r2SCAN+SOC run on orthorhombic lithium magnesium nitride finished: valence spin splitting = 0.00 meV, valence spin splitting coefficient α = 0.00 eV Å, conduction spin splitting = 0.00 meV, conduction spin splitting coefficient α = 0.00 eV Å
r2SCAN+SOC run on CaGaF5 [P212121] finished: valence spin splitting = 0.00 meV, conduction spin splitting = 0.00 meV
r2SCAN+SOC run on C11H9F3RuS [P-1, triclinic] finished: valence spin splitting = 0.00 meV, valence spin splitting coefficient α = 0.00 eV Å, conduction spin splitting = 0.00 meV, conduction spin splitting coefficient α = 0.00 eV Å
r2SCAN+SOC run on LiTeO2Br [P21/m] finished: valence spin splitting = 0.00 meV, valence spin splitting coefficient α = 0.00 eV Å, conduction spin splitting = 0.00 meV, conduction spin splitting coefficient α = 0.00 eV Å
r2SCAN+SOC run on NaBa3NbO6 [R-3c] finished: valence spin splitting = 0.00 meV, valence spin splitting coefficient α = 0.00 eV Å, conduction spin splitting = 0.00 meV, conduction spin splitting coefficient α = 0.00 eV Å
r2SCAN+SOC run on TiIrZnGa [F-43m] finished: valence spin splitting = 0.00 meV, conduction spin splitting = 0.00 meV, conduction spin splitting coefficient α = 0.05 eV Å
r2SCAN+SOC run on Ba3CeSe7 [Imm2, orthorhombic] finished: valence spin splitting = 67 meV, conduction spin splitting = 82 meV
r2SCAN+SOC run on KNaTeO3 [P-3] finished: valence spin splitting = 0.00 meV, valence spin splitting coefficient α = 0.00 eV Å, conduction spin splitting = 0.00 meV, conduction spin splitting coefficient α = 0.00 eV Å